Simulation summary

When palladium (Pd) is calculated with LAK, the direction-averaged Drude plasma frequency is 6.569 eV and the ρ × λ (directional average) is 5.206 10⁻¹⁶ Ω m². Experiment gives Pd (Fm-3m) a plasma energy of 5.67 eV (from infrared Drude fit, optical).